We ran r²SCAN+rVV10//rev-vdW-DF2 on the reaction SiH3CH3* → CH3* + SiH3* on Ni-terminated δ-Ni2Si(100) (axes b < a < c) precovered with 2.9 PF3 per nm² (1.05 nm² cell) (remark: not checked against measurements; it may split as it lands; the layer rearranges into a higher form than its reference, and a lower one may exist) and found that its surface reaction energy ΔE, each adsorbate in its own cell is -0.21 eV.

When the etch step (*Ge)Si(OH)3 + H(g) → *Ge• + SiH(OH)3(g) (H• breaking the last Si-Ge back bond, from the Si side) on Ge(111):H with one H per top Ge (1.25 nm² surface cell) is calculated with rev-vdW-DF2//r²SCAN+rVV10 (remark: not checked against measurements), the E_rxn, isolated reactants to isolated products is -1.30 eV, the reaction energy from the separated reactants to the adsorbed products, before desorption is -1.54 eV and the E_des of the gaseous product is 0.24 eV.

When the reaction Hf(N(CH3)2)Cp(NH)* → Hf(N(CH3)2)CpN* + H* on Hf/N-terminated HfN(100) is calculated with RPBE//rev-vdW-DF2 (remark: this method puts whole depositions too far uphill), the surface reaction energy ΔE, each adsorbate in its own cell is 0.30 eV.

When the reaction AlH(CH3)2* → Al(CH3)2* + H* on Al-terminated γ-TiAl(110) precovered with 17.5 Al per nm² (surface cell area 1.37 nm²) is calculated with rev-vdW-DF2 (remark: this method puts whole depositions too far uphill; an adsorbed state may be short-lived), the surface reaction energy ΔE, each adsorbate in its own cell is 0.31 eV.